DFT results

According to r2SCAN, Mg on Ti's site in amorphous Ru50Ti50 (mean over sites) (remark: a learned potential made the glass) has an atoms-in-molecules (AIM) charge on Mg of 1.55 e, an atomic volume of Mg from Bader analysis of 5.1 Å³, a magnetic moment of Mg of 0 μ_B and a distance from Mg to its nearest neighbor of 2.57 angstrom.